Calculated properties

the gas-phase dissociative electron attachment e⁻ + OSiMe3 → SiMe3 + O⁻, parent molecule: trimethylsiloxyl radical | PBE0-D3(BJ)//ωB97X-D3(BJ) (remark: not checked against measurements) | thermodynamic energy threshold E_thr at 0 K 3.47 eV
zirconium disilicide (Cmcm, orthorhombic), substitutional Zr on the Si sublattice paired with a single Si vacancy | PBEsol + transition-state theory with r2SCAN vibrations (remark: the same calculation in r2SCAN missed its lab check on diffusion in compounds; a lower path may exist) | base-10 logarithm of the b-axis defect diffusivity in cm²/s at 300 °C -23.7
cubic gallium phosphide, gallium-vacancy-assisted migration of gallium-site silicon, path: the lowest for long-range travel, charge -2 | r2SCAN (remark: not checked against measurements) | lowest principal component of the activation elastic dipole tensor, transition state minus the orientation average of the ground state (positive if the crystal expands) -5.2 eV | middle eigenvalue of ΔP = P_saddle − ⟨P_ground state⟩, with ⟨ ⟩ the average over orientations (positive for lattice expansion) -3.4 eV | maximum eigenvalue of the elastic dipole difference P_saddle − ⟨P_gs⟩, with ⟨ ⟩ the average over orientations (positive = expansive) 5.3 eV
bixbyite indium oxide, fluorine-for-oxygen substitution, in the q = +1 charge state | r2SCAN (remark: such values missed their lab check) | initial-state chemical shift of the oxygen 1s binding energy, referenced to the perfect host, for the atom with the 3rd highest value among 3 distinct kinds located 2.8 Å from the centre of the defect 0.42 eV | initial-state O 1s core-level binding-energy shift relative to the perfect crystal, averaged over 3 atoms 2.8 Å from the defect center (2nd highest value among 3 site types at that distance) 0.57 eV | initial-state O 1s ΔBE referenced to the defect-free host (1 atom, distance to defect center 2.8 Å, algebraic maximum over 3 nonequivalent sites at that distance) 0.61 eV | average change in oxygen 1s binding energy from its perfect-crystal value for 2 atoms 3.2 Å from the defect center (initial-state approximation) 0.40 eV | average change in oxygen 1s binding energy from its perfect-crystal value for 2 atoms 3.3 Å from the defect center (initial-state approximation) 0.39 eV | average change in oxygen 1s binding energy from its perfect-crystal value for 2 atoms 3.6 Å from the defect center (initial-state approximation) 0.36 eV
the gas-phase dissociative ionization e⁻ + AlH2Cl → AlHCl + H⁺ + 2 e⁻ | CCSD(T)//ωB97X-D3(BJ) (remark: not checked against measurements) | thermodynamic energy threshold E_thr at 0 K 17.18 eV
a-InGaZnO (In:Ga:Zn = 5:1:3), O atom (bonded to 1 In, 1 Ga and 2 Zn at 1.93 to 2.21 Å), pristine structure from quench run 3 | r2SCAN with semicore states (remark: such values missed their lab check; a learned potential made the glass) | C_Q(¹⁷O) 2.00 MHz
B2 CaCd (Pm3̄m, cubic), r²SCAN geometry | PBEsol + Boltzmann transport with a constant mean free path (remark: the same calculation in r2SCAN missed its lab check) | effective carrier density derived from the magnitude of the averaged Hall coefficient at 295 K 11.2 ×10²² cm⁻³ | μ_Hall/ℓ (T = 295 K, MFP ℓ in nm) 0.515 cm²/(V s)
non-crystalline SiO₂ with 4.1 surface OH groups per square nanometer, reaction O-H* + MoF6 → O-MoF5* + HF at a full inhibitor layer of ethanol (bound by EtOH + OH* → C2H5O* + H2O; 3.4 per nm²), less one molecule per cell,, 1.45 nm² supercell | HSE06-D3(BJ)//r2SCAN+rVV10 (remark: not checked against measurements; one patch of a glass that a learned potential made; the slab has a lower form) | apparent barrier (transition state vs. separated reactants) 0.35 eV | reaction barrier from the adsorbed state 0.72 eV | ΔE, separated reactants → adsorbed products 0.22 eV | overall energy change of reaction from isolated reactants to isolated products -0.15 eV
AlN (wurtzite), Ca content 16.7% and Sn content 16.7% of cation sites, no applied stress, one SQS realization with cell contents Al₃₂Ca₈Sn₈N₄₈ | PBEsol (remark: the same calculation in r2SCAN+rVV10 missed its lab check) | thickness coupling coefficient kt² 7.2 %
BF adsorbed on the Rh (111) facet | RPBE//rev-vdW-DF2 (remark: the same calculation in rev-vdW-DF2 missed its lab check) | formation energy w.r.t. BH₃(g) + HF(g) + H₂(g) -2.72 eV
diamond cubic silicon, defect pair of a substitutional germanium dopant and oxygen in an interstitial position, charge 0, C1 but nearly Cs symmetry, local vibrational mode: the 2nd highest of 2, mostly of atoms other than the defect's O | RPBE at r2SCAN's lattice | harmonic vibrational frequency (64-site supercell, single k-point) 606 cm-1
reaction Ti(CH3CH(CH3)O)N* + H* → TiN* + CH3CH(CH3)OH* on N/Ti-terminated TiN(100) | RPBE//rev-vdW-DF2 (remark: the saddle is only one stage's, and another may be higher; DFT didn't follow the whole path) | activation barrier from reactants adsorbed at infinite separation 1.60 eV
TaCl₅ on Si-terminated TaSi₂(101̄2) | rev-vdW-DF2 | adsorption zero-point energy difference, adsorbed minus free state 0.03 eV | net charge of the adsorbed species by Bader analysis -1.41 e | change in work function due to adsorption of one adsorbate per 1.53 nm² 0.49 eV | top harmonic vibrational frequency of the adsorbed species 316 cm-1
decomposition of adsorbed Al(CH₃CH(CH₃)O)Cl₂ to adsorbed AlCl₂ and CH₃CH(CH₃)O fragments on the Al-terminated (110) surface of γ-TiAl | r2SCAN+rVV10//rev-vdW-DF2 (remark: the same calculation in rev-vdW-DF2 missed its lab check; the slab's lower magnetic state isn't used) | activation barrier relative to the adsorbed reactant 0.97 eV | TS energy vs. gas-phase reactant -1.83 eV
HfZrO4 (Pc), vacancy of O, on the O site with 2 Hf + 2 Zr neighbours at a mean 2.19 Å, net spin 1 μB at charge +1 and 0 μB at charge 0, in a metastable form at charge +1 | DD-r2SCAN + one-dimensional multiphonon theory with HSE06 coupling (remark: other routes probably dominate; such values missed their lab check badly, and real capture can be far faster) | direct non-radiative multiphonon capture cross-section for electrons at 300 K, defect initially in charge state +1 1.2e-17 cm²
MoO₂Cl₂* + Zn* → MoO₂Cl* + ZnCl* on Mo(110) | RPBE//rev-vdW-DF2 (remark: only an estimate, as no saddle converged) | activation barrier from reactants adsorbed at infinite separation 0.47 eV
Ca2Au2Pb (P4/mbm), r2SCAN structure | HSE06 | specific Sharvin conductance, (001) plane 0.504 ×10¹⁵ S/m² | specific Sharvin conductance, (100) plane 0.380 ×10¹⁵ S/m² | specific Sharvin conductance, (110) plane 0.372 ×10¹⁵ S/m² | specific Sharvin conductance, (101) plane 0.528 ×10¹⁵ S/m² | specific Sharvin conductance, (111) plane 0.531 ×10¹⁵ S/m²
the aqueous cleavage of the Si-O bond of Si(OH)F2-OSiH3 (a cluster model of SiO2) by H3PO4 with H3O⁺, 3 further explicit waters, etchant at 1 mol/L, its parts already together, associative path | LC-ωPBE-D3(BJ)/SMD//B3LYP-D4 (remark: this method missed its lab check) | activation free energy at 25 °C (largest rise from the reactants or any earlier minimum) 55.8 kJ/mol | log10 of the Eyring rate constant per bond (s⁻¹) at 25 °C and 1 M preassociated etchant 3.0
Pd₃In intermetallic (Pm3̄m, cubic) | PBEsol (remark: not checked against measurements) | Drude plasma frequency squared, (ħω_p,D)² 28.0 eV²
aqueous equilibrium [WO4]²⁻ + H3PO4 + H2O ⇌ [WO2(HPO4)(OH)2(H2O)]²⁻, ligand, in any protonation state: phosphate | r2SCAN-D4/SMD//B3LYP-D4 with 12 explicit outer waters (remark: not checked against measurements, and ωB97M-V/SMD's mean absolute error on binding constants is 1.8 log units) | logarithm of the equilibrium constant (log_10 K) at 25 °C 3.7
coherently strained Al on Zr(0001), 1 ML coverage | r2SCAN+rVV10 (remark: the slab's magnetism may be an artefact) | vacuum level relative to the Fermi level 4.49 eV | d_min(first layer–Zr_sub) 2.98 angstrom | unsigned Hirshfeld spin moment per atom in the outermost layer 0.00 μB
the reaction MoF6* + H* → MoF5* + HF* on Si-terminated tetragonal MoSi2(112) | harmonic transition-state theory on r2SCAN+rVV10//rev-vdW-DF2 (remark: the same calculation in rev-vdW-DF2 missed its lab check on barriers; a much lower path may exist; only an estimate, as no saddle converged; further bonds break past the saddle) | log₁₀(k_1/s⁻¹), forward step, per site with θ = 1 for each adsorbed reactant, T = 200 °C -15.4 | log₁₀(k_1/s⁻¹), forward step, per site with θ = 1 for each adsorbed reactant, T = 300 °C -10.3 | log₁₀(k_1/s⁻¹), forward step, per site with θ = 1 for each adsorbed reactant, T = 400 °C -6.6 | log10(k_rev/s⁻¹) at 300 °C, per site at unit coverages -3.8
surface reaction Mo(NH₂)Br₃(ads) → MoBr₃(ads) + NH₂(ads) on Mo/N-terminated β-Mo₂N(001) | r2SCAN+rVV10//rev-vdW-DF2 (remark: the same calculation in rev-vdW-DF2 missed its lab check; may include the slab's own magnetism; a reactant or product has no intact minimum; further bonds break past the saddle) | activation barrier relative to the adsorbed reactant 1.33 eV
4H-SiC (P63mc), Ge on Si's site next to a vacancy of C, 4H polytype, charge +1, spin 1/2, on the hexagonal site of Si and the quasi-cubic site of C, about Cs symmetry, nucleus: Ge with 3 C at 1.95 to 2.01 Å, part of the defect, 3.12 Å from the atom with the most spin | r2SCAN on HSE06 geometries (remark: the isotropic part lacks core polarization) | isotropic component of the germanium-73 hyperfine tensor -90.3 MHz | ⁷³Ge axial hyperfine parameter b (defined by A∥ = a + 2b) -7.29 MHz